First-principles data

Formula	Theory	Permanent dipole moment [D]	Highest occupied molecular orbital eigenvalue, ε_HOMO [eV]	Calculated H-L gap [eV]	E_ZPE [kJ/mol]	S⦵(298 K) [J/(mol K)]	Harmonic IR peak position of the most intense band [cm^-1]
gaseous [Mg(nPr)2]2	PBE0-D3(BJ)	0.05	-5.93	5.47	970.2	649	3073